Calculated properties

- WSn2 (P6222): PBEsol average volume per atom 19.1 Å3/atom
- InVSe4 (No. 14), spins ferromagnetic: PBEsol unit-cell parameter a 6.263 Å, b-axis length 6.342 Å, c-axis lattice parameter 6.360 Å, D_calc 6.335 g cm⁻³, mean NN distance 2.510 Å, angle β between the conventional lattice vectors a and c 91.86 °